We ran PBEsol on r2SCAN geometries on vacancy-assisted Bi migration in C1 N1 Ti2 in I41/amd (ordered alloy, substitutional on the Ti site, paired with a Ti vacancy) (remark: not checked against measurements; activation energies built on it missed their lab check) and found that its migration barrier in all three dimensions is 4.36 eV.
When a C atom (bonded to H, 2 C and Hf; one of 5 alike) of intact adsorbed HfCp(NMe2)3 on adsorbate-free Ge(100) with buckled Ge-Ge dimers in a p(2×2) arrangement (adsorbate coverage of 0.78 per nm²) is calculated with PBEsol ΔSCF on r2SCAN+rVV10 geometries (remark: not checked against measurements; partly dissociated, with a bond stretched by over 18%; less sure, as electrons probably drifted into a level that the hole pulls down), the C 1s binding energy shift relative to C bonded to H, 2 C and Hf in gas-phase HfCp(NMe2)3 is 0.13 eV.
We ran BEEF-vdW on rescaled rev-vdW-DF2 geometries on H_Si in TaSi2(10-12) (Si termination, depth 1.9 Å) (H sitting off-center within the vacancy, E_f of the vacancy included) (remark: the same calculation in rev-vdW-DF2 missed its lab check on pure metals; metastable, as a structure with a displaced host atom lies over 1 eV lower) and found that its substitution energy E_sub, H on Si site, μ_H = ½ μ(H2, gas), μ_Si = μ(bulk Si) is 2.70 eV and its seg. energy (ref. like site at depth 4.2 Å, negative favors this site) is 0.10 eV.
We ran HSE06-D3(BJ)//r2SCAN+rVV10 on the ligand transfer F* + Hhfac → hfac* + HF, which hands hfac to the added Al atom (originally bonded to 5 F) on (01-12) face of α-AlF3 after addition of one AlF3 formula unit (periodic surface cell, 1.92 nm² in area) (remark: not checked against measurements; the product has a lower form) and found that its reaction energy ΔE = E(separated products) − E(separated reactants) is 0.75 eV and its energy of the desorbed gaseous product relative to its adsorbed state is 0.24 eV.
We ran rev-vdW-DF2 on the elementary step Al(CH3)3* → Al(CH3)2* + CH3* over Mo(321) in the presence of 3.6 preadsorbed N(CH3)2 species per nm² (slab area 1.11 × 10⁻¹⁴ cm² per cell) (remark: this method missed its lab check on clean surfaces' barriers; the layer rearranges into a higher form than its reference, and a lower one may exist) and found that its transition-state energy relative to the gas-phase reactant is -0.58 eV.
When a C atom (in a molecule with no bond to the surface; bonded to 3 H and N; one of 2 alike) of intact adsorbed 1,3-dimethylimidazol-2-ylidene on α-cristobalite SiO2(101) surface with 2.4 OSi(CH3)3 and 2.4 OH groups per nm² (adsorbate coverage of 0.61 per nm²) is calculated with HSE06 ΔSCF on r2SCAN+rVV10 geometries (remark: its lab check passed, but had no case like this; one of several forms of this termination), the C 1s BE (vs. E_vac of the adsorbate-free surface, one-point calibration to experiment) is 291.21 eV.
We ran DFT-r2SCAN on a free-standing 1.75 nm thick (100) film of CoSi in P213 (32 atomic layers, both faces Co/Si-terminated and cut 0.87 Å above the next Co/Si layer, with 5.2 F atoms/nm² adsorbed in an ordered layer on the top face) (remark: magnetic here, unlike the bulk, perhaps spuriously; functionals differ widely on its moments) and found that its largest local magnetic moment on any atom is 0.84 μ_B, its minimum atomic magnetic moment m_min (negative when opposite to the largest moment) is -0.18 μ_B and its sum of local magnetic moments per 33-atom cell is 3.05 μ_B.
We ran DFT-r2SCAN on a B_Al-S_N pair in wurtzite AlN (q = +1) (remark: such values missed their lab check, which had only other elements) and found that its Al 2p core-electron binding energy shift ΔCEBE referenced to defect-free bulk (initial-state model, mean of 3 atoms at a distance of 2.8 Å from the defect centre) is 0.67 eV, its initial-state Al 2p core-level binding energy shift relative to the pristine crystal for an atom 2.9 Å from the defect center is 0.83 eV, its mean Al 2p BE shift vs. defect-free bulk in the initial-state approximation (2 atoms 3.1 Å from the defect centre, lower-valued of 2 groups at this distance) is 0.56 eV, its Al 2p BE shift vs. defect-free bulk in the initial-state approximation (single atom 3.1 Å from the defect centre, higher-valued of 2 environments at this distance) is 0.66 eV, its Al 2p core-electron binding energy shift ΔCEBE referenced to defect-free bulk (initial-state model, mean of 2 atoms at a distance of 3.5 Å from the defect centre) is 0.41 eV and its Al 2p core-electron binding energy shift ΔCEBE referenced to defect-free bulk (initial-state model, mean of 2 atoms at a distance of 3.7 Å from the defect centre) is 0.36 eV.